First-principles data

Crystal & Space group & Case & Theory & Remark & Solution energy (against bulk La and bulk Ru) [eV] \\
\hline
RuTi & Pm-3m & La on Ru's site & PBEsol on r²SCAN geometries & not checked against measurements; may not be converged with the cell's size & 5.33 \\